First-principles data

PBEsol predicts that Hg₃SeTe₂ [P6₃mc] (remark: without LO-TO splitting) has a maximum zone-center phonon frequency (no LO-TO splitting) of 162 cm^-1.
r2SCAN predicts that Hf4SnPbAs6 [I-42m] (+1.6% biaxial strain in the (100) plane) (remark: without LO-TO splitting) has a maximum zone-center phonon frequency (no LO-TO splitting) of 235 cm^-1.
r2SCAN predicts that K₃RbI₄ [Cmmm] has a lowest optical phonon frequency at Γ (imaginary shown as negative) of 28.89 cm^-1, an average high-frequency dielectric constant of 2.705 and a directionally averaged long-wavelength refractive index of 1.645.
mBEEF predicts that Li₂ZnSiS₄ [I4̄] has an atomic volume of 19.3 Å^3/atom.
r2SCAN predicts that CuAu₃I₄ [P4̄3m] has an atomic volume of 32.0 Å^3/atom.
optB88-vdW gives Zr₂Mo₃Ir [R3̄m] ([112̄0], [11̄00] shear strain component = +3%) a density of states within about 0.2 eV of the Fermi energy of 0.801 states/eV per atom, an E_strained − E_unstrained of 3.077 meV/atom and a shear stress σ_s of 1.780 GPa.
PBEsol predicts that Cu₂CrGaO₄ [C2/m] has an atomic volume of 10.7 Å^3/atom.
HSE06 gives SnPbTe₂ [P4/mmm] a density of 7.227 g/cm3, a mean distance to the closest neighbouring atom of 3.220 Å, an average bond length from Pb to its 6 closest atoms of 3.220 Å and an average bond length from Sn to its 6 closest atoms of 3.220 Å.
PBEsol gives PbGeAs2 [I-42d] an atomic volume of 25.3 Å^3/atom.
HSEsol predicts that TaCuAl [Imma] has a density of states within about 0.4 eV of the Fermi energy of 0.394 states/eV per atom.
DD-RSH-CAM predicts that BeLiVO₄ [I4̄] (under biaxial strain of +2.25% in the (100) plane, other dimensions fixed) has a calculated band gap E_g of 7.49 eV.
optB88-vdW predicts that La₂ZnIn [Pmm2] has a calculated band gap E_g of 0.00 eV.